DFT results

[HSE] AlC₄Cs₂GaO₁₂ in #2: enthalpy of mixing ΔH_mix from the R-3 end members CsAlC₂O₆ and CsGaC₂O₆ = 0.808 meV per atom